Computed values

[r²SCAN] AgInMo2O8 (silver indium molybdate) [No. 164], (10-12) surface plane, terminated by O (out of MoO4) over MoO3 (out of MoO4) and AgIn: theoretical gap at face = 3.11 eV
[r²SCAN] VZn2BiO6(100) surface [No. 2], terminated by O over O and O: theoretical gap at face = 3.02 eV
[r²SCAN] LiScS2 [R-3m], (10-11) surface, ending in half a plane of Li over S: theoretical gap at face = 1.87 eV
[r2SCAN+U] Cr2SiO4 (chromium(II) orthosilicate) [No. 70], (001) surface plane, terminated by 2 O over Cr2Si: theoretical gap at face = 2.29 eV
[r²SCAN] Sn2P2S6 [P21/c], (010) surface, ending in S over S: theoretical gap at face = 2.02 eV
[r2SCAN+rVV10] Cs2GeSe4(110) surface [No. 12], terminated by Cs over Se: theoretical gap at face = 2.00 eV
[r2SCAN+rVV10] PtB2S4O16(-111) surface [No. 2], terminated by O over BO: theoretical gap at face = 2.92 eV
[r2SCAN+rVV10] Sn2SrSe3(103) surface [No. 71], terminated by Sn2SrSe3 over Sn2SrSe3: theoretical gap at face = 0.70 eV
[r2SCAN+rVV10] SrTeO3·H2O(100) surface [No. 14], terminated by H over O: theoretical gap at face = 4.28 eV
[r²SCAN] marcasite-type RuSb2 [Pnnm], (001) surface, ending in half a plane of RuSb2 over RuSb2: theoretical gap at face = 0.00 eV
[r²SCAN] Ce2N2Se(0001) surface [No. 164], terminated by half a layer of Se over Ce: theoretical gap at face = 0.85 eV
[r2SCAN+rVV10] Au2MgF8(001) surface [No. 12], terminated by AuF4 over Mg: theoretical gap at face = 2.09 eV
[r²SCAN] Cu2Y2O5(001) surface [No. 62], terminated by CuO2 over Y2CuO3: theoretical gap at face = 0.54 eV
[r2SCAN+rVV10] C6H4Cl3CsN2O3 [P21/m], (110) surface, ending in half a plane of H over 2 H, N, O, half a plane of H and OCl: theoretical gap at face = 3.67 eV
[r2SCAN+rVV10] BaMg5Bi4 [P-3m1], (10-12) surface, ending in Mg over Mg and Bi: theoretical gap at face = 0.55 eV
[r2SCAN+rVV10] 2H-tungsten diselenide(0001) surface, terminated by Se over W: theoretical gap at face = 1.12 eV
[r²SCAN] NdPS(101) surface [No. 62], terminated by Nd over Nd and S (remark: 4f levels left out): theoretical gap at face = 0.37 eV
[r²SCAN] InSeO4H(010) surface [No. 2], terminated by 2 O over Se: theoretical gap at face = 4.11 eV
[r2SCAN+U] MnTiO4 [P21/c], (10-1) surface, ending in 2 O over MnTi: theoretical gap at face = 1.37 eV
[r2SCAN+rVV10] Te2SO7(100) surface [No. 31], terminated by O over Te: theoretical gap at face = 3.70 eV
[r²SCAN] La3BiO6 [R-3], (21-34) surface, ending in LaO2 over La: theoretical gap at face = 2.47 eV
[r2SCAN+U] MgFe2O4 (magnesium ferrite) [No. 227], (310) surface plane, terminated by half a layer of FeO2 over O: theoretical gap at face = 1.40 eV
[r²SCAN] BaHfS3 (barium hafnium sulfide) [No. 62], (100) surface plane, terminated by 2 S over Ba: theoretical gap at face = 1.26 eV
[r²SCAN] Tl4V2O7 [P-3m1], (10-11) surface, ending in 2 O over Tl: theoretical gap at face = 2.66 eV
[r2SCAN+rVV10] Cd3BeTe4 [P-43m], (100) surface, ending in half a plane of Cd over 2 Te: theoretical gap at face = 1.71 eV
[r²SCAN] BaZnC2O6(01-12) surface [No. 148], terminated by O over C, O, O and BaZn: theoretical gap at face = 3.84 eV
[r2SCAN+rVV10] t-barium tetrafluorostannate(001) surface, terminated by Sn over 2 F: theoretical gap at face = 3.79 eV
[r2SCAN+U] BaVAs2O8 [P21/c], (010) surface, ending in O over O, As and O: theoretical gap at face = 2.08 eV
[r²SCAN] Sr3GaRhO6 [R-3c], (10-11) surface, ending in half a plane of Rh over O: theoretical gap at face = 0.26 eV
[r2SCAN+rVV10] K3P [P63/mmc], (0001) surface, ending in K over KP: theoretical gap at face = 0.59 eV
[r2SCAN+rVV10] TbCsS2(10-11) surface [No. 166], terminated by half a layer of Cs over S (remark: 4f levels left out): theoretical gap at face = 2.29 eV
[r2SCAN+rVV10] WO9S2(110) surface [No. 14], terminated by 2 O (out of 3 O) over O, O (out of 3 O) and OS: theoretical gap at face = 3.60 eV